Computed values

| crystal | system | method | remark | energy to split into adsorbed clusters of 2 and 2 atoms [eV] |
|---|---|---|---|---|
| Co_n (n = 4) on bare rutile-phase TiO2(110) | most stable structure located, not reacted with the substrate | rev-vdW-DF2 | the same calculation in r2SCAN+rVV10 missed its lab check; includes a change of depth between the clusters; another search's cluster is lower in this method; depends on the slab's thickness | 0.79 |